According to LDA, a neutral F monovacancy in AlNaCs2F6 [Fm-3m] (40-site supercell, all Δμ = 0 relative to the elemental phases) (remark: doubtful: it includes the strain energy of another functional's geometry) has an energy of formation of 7.1 eV.
According to r2SCAN, the (11-20) surface of Zr2GaC [R-3m] (4.9 Å film) has an electron work function of 3.4 eV.
According to r2SCAN+D3(BJ), a neutral Sn monovacancy (site 1 of 3) in Sn3ZrS7Te [P3m1] (36-site supercell) has an average outward movement of the atoms coordinating the defect site of -0.054 Å and a maximum host-atom displacement of 0.905 Å.
According to PBEsol, AgZn17Se18 [R3m] (remark: doubtful) has a largest local magnetic moment (spin contribution) of 0.028 μB.
At the LDA level, a sheet of NiO2 [P63mc] (3 layers) shows an electron affinity of 7.2 eV.
According to PBEsol, a Hf substitutional on Sc in Ga5RuSc [P4/mmm] (1 in every 4 substituted) has an electronic density of states near the Fermi level (within about 0.4 eV) of 0.358 states/eV per atom.
According to WC, Cs4KAu5 [P4/mmm] has a bulk modulus K of 17 GPa.
According to r2SCAN, a Ga substitutional on Cu (site 1 of 2) in kesterite ZnCu2GeS4 [I-4] (1 in every 8 substituted) has a cell parameter a of 5.365 Å, a unit-cell edge length c of 10.64 Å and an atomic volume change ΔΩ/Ω_0 of 3.313 %.
According to r2SCAN, NiRb2As2 [Cmcm] has a calculated largest energy gap near the Fermi level of 0.465 eV and a calculated HOMO-LUMO energy gap ΔE_HL of 0.465 eV.
According to HSE06, the MoWNbTa(110) surface [P4mm] (6.8 Å thick layer) has a calculated E_gap of 0.0 eV.
According to HISS, a (001) film of LaPtGa2 (about 9 Å thick (on the ordered crystal's own axes), with In for the outermost Ga) has a calculated E_gap of 0.0 eV.
At the PBEsol level, U2N3 [P-3m1] shows a cell parameter a of 3.659 Å and a unit-cell edge length c of 5.668 Å. Measurements on it find a = 3.7, c = 5.825 Å (β, La2O3 type, neutron diffraction).
At the HSE06 level, Ba5Ta4O15 [P-3m1] shows a calculated largest energy gap near the Fermi level of 4.564 eV and a calculated HOMO-LUMO energy gap ΔE_HL of 4.564 eV. In the lab, it shows an optical gap of 3.97 eV (hexagonal layered perovskite, powder, 298 K, UV-vis diffuse reflectance).
At the r2SCAN level, neutral antisite Si on the Al sublattice (8-fold site) in AlFe2Si [Pm-3m] (32-site supercell, all Δμ = 0 relative to the elemental phases) shows an energy of formation of -0.5 eV.
At the TASK level, a neutral H interstitial in PdAu12Ag3 [P4/mmm] (32-atom cell) shows an electronic density of states near the Fermi level (within about 0.4 eV) of 0.270 states/eV per atom.
At the HISS level, the (10-11) surface of Ir2Cu3 [R-3m] (9.2 Å film) shows a calculated E_gap of 0.0 eV.
At the SCAN+rVV10 level, W5Nb2C7 [P-6m2] shows an electronic density of states near the Fermi level (within about 0.4 eV) of 0.339 states/eV per atom.
According to HSE06, the ZnPt2RhSc4(10-10) surface [R-3m] (5.3 Å thick layer) has an electronic density of states near the Fermi level (within about 0.2 eV) of 0.592 states/eV per atom.
At the r2SCAN level, a neutral Sc monovacancy (next to 5 Al, 7 Fe and 4 Sc) in AlFeSc [Amm2] (36-site supercell) shows an average outward movement of the atoms coordinating the defect site of -0.029 Å and a maximum host-atom displacement of 0.652 Å.
According to optB86b-vdW, Zn6Ag6Sr [C2/m] has an electronic density of states near the Fermi level (within about 0.4 eV) of 0.330 states/eV per atom.
At the optB88-vdW level, neutral antisite Ni on the As sublattice (5-fold site) in CuNi4Y2As3 [P-4m2] (30-site supercell) (remark: doubtful: the average over energy may be far from the value at the Fermi level itself, and can even change the other way) shows an electronic density of states near the Fermi level (within about 0.4 eV) of 0.641 states/eV per atom.
At the r2SCAN level, the CoLaSr(100) surface [Cmcm] (5.9 Å thick layer) (remark: doubtful: a label or description may not fit the structure that was computed) shows an electron work function of 2.7 eV.
According to PBEsol, neutral interstitial O in PdMg3 [P63cm] (24-site supercell) has an electronic density of states near the Fermi level (within about 0.4 eV) of 0.386 states/eV per atom.
According to r2SCAN, GaAl3Sb2As2 [Cmm2] has a mean interatomic distance between arsenic and its 4 nearest neighbouring atoms of 2.503 Å.
According to PET-MAD-S 1.6 (machine-learned potential), Y6RuSb2 [P-62m] has an enthalpy of formation of -0.8 eV per atom.
At the r2SCAN+SOC level, Sc3Ru2Au [P4/mmm] shows an electronic density of states near the Fermi level (within about 0.2 eV) of 0.352 states/eV per atom.
According to rev-vdW-DF2, Zn2Ni2Ge [P-3m1] has a calculated E_gap of 0.0 eV.
At the HSE06 level, a neutral Ni vacancy in WPt6Ni [P4/mmm] (32-atom cell) (remark: doubtful) shows a total spin moment m_s of the cell of 4.731 μB.
According to SCAN+rVV10, a neutral N monovacancy (site 2 of 8) in Nb5Ta2HfN8 [P1] (32-site supercell) has an electronic density of states near the Fermi level (within about 0.4 eV) of 0.263 states/eV per atom.
According to rev-vdW-DF2, MoPbCaO5 [Imm2] has an atomic volume of 18 Å3/atom.
According to r2SCAN, GeSi5 [R32] has an atomic volume of 21 Å3/atom.
At the MEAM (force field) level, the Fe3Cr5(010) surface [Cmmm] (9.9 Å thick layer) shows a specific surface energy of 2.3 J m⁻².